Computed values

Q: What does r2SCAN give for CoMnO2 [Pmn2_1, orthorhombic]?
A: The shear modulus of elasticity is 22 GPa and the Young's modulus (Y) is 62 GPa.

Task: estimate the the RPA on the spins' coupling (on r2SCAN+U's orbitals) result for infinite-layer CaCuO2.
Answer: E_AFM − EFM (RPA) -257 meV per magnetic atom